First-principles data

Crystal & System & Theory & Remark & ZPE correction to the forward barrier (H) [eV] & Forward-barrier shift from zero-point motion with deuterium [eV] & Zero-point contribution to the barrier of the back reaction with hydrogen [eV] & Zero-point energy correction to the reverse barrier for deuterium [eV] & ZPE correction to the reaction energy (H) [eV] & Change in reaction energy due to zero-point energy, deuterated [eV] \\
\hline
an O vacancy near the interface of amorphous Al2O3 on amorphous SiO2 & 0.6 Å into the amorphous Al2O3 from interface 1, total charge 0, reaction: the O vacancy + H2 → 2 H on its cations & r2SCAN & one path at one site in one model; only H's modes are counted; not checked against measurements & -0.033 & -0.023 & -0.099 & -0.070 & 0.066 & 0.047 \\
an As dangling bond (backed by one As, one Ga and one In) near the interface of Al2O3 on As-terminated In0.5Ga0.5As(001) & 1.4 Å into the In0.5Ga0.5As from interface 2, the lower As-terminated (001) face of In0.5Ga0.5As against Al2O3, total charge +1, reaction: As-H → bare As + H in a nearby bond & r2SCAN & one path at one site in one model; the bonds that change differ from those named; the reactants have a lower arrangement; only H's modes are counted; not checked against measurements & -0.078 & -0.056 & -0.080 & -0.056 & 0.001 & 0.001 \\
V_S near the a-HfO$_{2}$/1L-WS$_{2}$ interface & 1.5 Å into the monolayer WS2 from interface 1, total charge +2, reaction: H in the S vacancy + H on a nearby anion → the vacancy + H2 & r2SCAN+rVV10 & one path at one site in one model; more than one step, with one saddle converged; the products have a lower arrangement; only H's modes are counted; not checked against measurements & -0.106 & -0.075 & -0.023 & -0.016 & -0.083 & -0.059 \\
an O vacancy near the interface of amorphous SiO2 on amorphous InGaZnO4 (model 2) & 0.4 Å into the amorphous SiO2 from interface 1, total charge +1, reaction: H in the O vacancy → the vacancy + H on a nearby anion & r2SCAN & one path at one site in one model; may include a change elsewhere in the stack; the products have a lower arrangement; only H's modes are counted; not checked against measurements & -0.088 & -0.062 & -0.176 & -0.125 & 0.088 & 0.063 \\